[Boltzmann equation in r2SCAN+U, with Mg's mass set to 54.9] Mg3WO6 (space group R-3), temperature: 300, grain: 20, mass of: Mg, mass: 54.9: average lattice thermal conductivity for a grain size of 20 nm at room temperature (BTE, r2SCAN+U, atomic mass of one element changed) = 1.83 W/(m K)